Computed values

formula	system	functional	remark	net charge on the attacked Al by Bader partitioning [e]	q_Bader(leaving N) [e]	Bader effective charge of the O atom originating from the molecule [e]	Bader charge q(H) of the transferred atom [e]
amorphous phase of AlN	reaction Al-N + CH3OH → Al-OCH3 + H-N of one molecule with one Al-N bond, at one 1.9 Å bond picked for a low transition state, with the attacked Al bonded to 4 N, and the leaving N to 5 Al at angles of 85°, 96°, 104° and 133° to the bond, at the transition state	r²SCAN+rVV10	a learned potential made the glass; other bonds change too; the attacked bond doesn't fully break	2.41	-2.34	-1.33	0.54